Computed values

Within r2SCAN+D3(BJ), a 2D sheet of YCl3 in C2/m (number of layers: 2) (remark: doubtful) is found to have an orientationally averaged effective hole mass (harmonic average) of 4.689 m₀.
Within PBE, MgZn3O4 in Amm2 is found to have an atomic volume of 12.9 Å^3/atom.
Hf_Nb in Ta2NbWMo2 in Cmm2 (site fraction 1/4) was studied in r2SCAN, where its electronic DOS in a window of about ±0.4 eV centered on the Fermi energy equals 0.730 states/eV per atom.
Within PBE, neutral O_i in KMnAs in P4/nmm (cell size N_atoms = 24) is found to have a total magnetization of the cell of 0.598 μ_B and a maximum site-projected spin moment of 3.744 μ_B.
A 2D sheet of 1T-SnSe2 in P-3m1 (number of layers: 2) was studied in PBE+D3, where its energy of cleavage equals 0.32 J/m2.
Neutral Va_Al (site 3 of 4) in GaAl4P5 in Cm (30-atom cell, μi = μi(pure element)) was studied in PBEsol, where its defect formation energy equals 5.13 eV.
N substituting for O (site 1 of 6) in Ti5VO10 in Amm2 (10% N) was studied in PBE, where its electronic DOS in a window of about ±0.4 eV centered on the Fermi energy equals 0.444 states/eV per atom, its DOS spin polarization near EF equals 21.46 %, its total magnetization of the cell equals 2.339 μ_B and its maximum site-projected spin moment equals 1.931 μ_B.
Ag2InSn in P4/mmm was studied in LDA (remark: doubtful), where its electronic DOS in a window of about ±0.4 eV centered on the Fermi energy equals 0.329 states/eV per atom.